First-principles data

ordered Ba₀.₈₇₅Ca₀.₁₂₅ in Fm3̄m, No. 225 / r2SCAN / unit cell dimension a 12.66 Å
MgAg₂Ga₅ in Pbam, No. 55, substitutional Zn on the Ga site (site 2 of 3), substitution level 1/20 / PBEsol / unit cell dimension a 5.449 Å / b-axis lattice constant 13.19 Å / c 3.864 Å / average nearest-neighbor distance at the 12-coordinate dopant site 2.884 Å / volumetric strain based on volume per atom -0.541 %
MgZn4O5 in R3m / r2SCAN / unit cell dimension a 3.228 Å / c 39.44 Å
UPS in P4/nmm, Sb substituting for S, 12.5% Sb / PBEsol / unit cell dimension a 3.772 Å / c 7.746 Å / average nearest-neighbor distance at the 5-coordinate dopant site 2.926 Å / volumetric strain based on volume per atom 2.910 %
W2N3, sheet / r2SCAN / unit cell dimension a 2.894 Å / geometric thickness (center to center of the outermost atoms) 5.137 Å
CuHgSeBr in Pmma, No. 51, substitutional Cd on the Hg site (site 2 of 2), substitution level 1/8 / r2SCAN / unit cell dimension a 10.06 Å / b-axis lattice constant 4.281 Å / c 9.702 Å / average nearest-neighbor distance at the 2-coordinate dopant site 2.597 Å / volumetric strain based on volume per atom -0.186 %
YSc₄AlN₆ in Cm, No. 8, substitutional S on the N site (next to 1 Al, 3 Sc and 2 Y), substitution level 1/12 / r2SCAN / unit cell dimension a 16.85 Å / b-axis lattice constant 3.276 Å / c 5.596 Å / average nearest-neighbor distance at the 6-coordinate dopant site 2.466 Å / volumetric strain based on volume per atom 4.987 %
silica in C2/m, No. 12, substitutional C on the O site (site 8 of 8), substitution level 1/24 / HSE06 / unit cell dimension a 10.28 Å / b-axis lattice constant 15.35 Å / c 8.948 Å / average nearest-neighbor distance at the 2-coordinate dopant site 1.794 Å / volumetric strain based on volume per atom 0.659 %
Ba₂V₂O₅ in P4/mmm, No. 123, substitutional Ti on the vanadium site, substitution level 1/8 / r2SCAN / unit cell dimension a 3.950 Å / c 8.121 Å / average nearest-neighbor distance at the 5-coordinate dopant site 1.928 Å / volumetric strain based on volume per atom 3.251 %
Cs3RbBr4 in I4/mmm, K substituting for Rb, 1 in 5 / r2SCAN / unit cell dimension a 7.224 Å / c 14.42 Å / average nearest-neighbor distance at the 6-coordinate dopant site 3.489 Å / volumetric strain based on volume per atom -0.438 %
3R-silver indium oxide, substitutional As on the In site, substitution level 1/7 / r2SCAN / unit cell dimension a 3.274 Å / c 18.99 Å / average nearest-neighbor distance at the 6-coordinate dopant site 2.122 Å / volumetric strain based on volume per atom -0.390 %
wolframite-type ScTaO4 in P2/c, Nb substituting for Sc, 1 in 4 / HSE06 / unit cell dimension a 4.804 Å / b-axis lattice constant 5.708 Å / c 5.131 Å / average nearest-neighbor distance at the 6-coordinate dopant site 2.128 Å / volumetric strain based on volume per atom 0.915 %